Q: What does hybrid DFT (HSE06) give for the (11-20) surface of ZnMoN2 (space group P63/mmc) (5.8 Å film)?
A: The calculated bandgap is 0.80 eV.

Q: What does SCAN give for a (0 0 1)-oriented orthorhombic Al2GeO5 surface (space group Cmcm, orthorhombic) (slab thickness = 14.2 Å)?
A: The calculated bandgap is 4.07 eV.

Q: What does hybrid DFT (HSE06) give for monoclinic MgHg4STeSe3 (space group Pm, monoclinic) (remark: doubtful)?
A: The calculated bandgap is 0.25 eV.

Task: estimate the hybrid DFT (HSE06) result for the (110) surface of Sc2IrAl (space group P4/mmm) (7.0 Å film).
Answer: calculated bandgap 0.00 eV

Q: What does HISS give for a (001) film of Fe3Co4 (about 10 Å thick ({100} on the underlying cubic axes))?
A: The calculated bandgap is 0.00 eV.

Q: What does hybrid DFT (HSE06) give for a (0 1 0)-oriented orthorhombic SrAgAl2Si surface (space group Imm2, orthorhombic) (slab thickness = 6.6 Å)?
A: The calculated bandgap is 0.00 eV.

Task: estimate the DFT (LDA) result for a sheet of MnTe2 (space group P-3m1) (3 layers).
Answer: calculated bandgap 0.00 eV

Q: What does hybrid DFT (HSE06) give for the (11-20) surface of Ta7Mo (space group R-3m) (11.5 Å film)?
A: The calculated bandgap is 0.00 eV.

Q: What does hybrid DFT (HSE06) give for a (110) film of In2Te (≈12 Å thick, In → Tl substitution at the outermost In sites)?
A: The calculated bandgap is 0.00 eV.

Q: What does AM05 give for a (1 0 0)-oriented monoclinic Co2Ni3Al2 surface (space group C2/m, monoclinic) (slab thickness = 11.2 Å)?
A: The calculated bandgap is 0.00 eV.

Q: What does hybrid DFT (HSE06) give for cubic magnesium silicide (space group Fm-3m, cubic)?
A: The calculated bandgap is 0.58 eV.
Experimentally, it has a band gap of 0.79 eV.

Task: estimate the HSE06+D3 result for hexagonal zirconium diselenide (space group P63mc, hexagonal).
Answer: calculated bandgap 1.12 eV
In the lab, ZrSe2 (P-3m1) shows a band gap of 1.2 eV.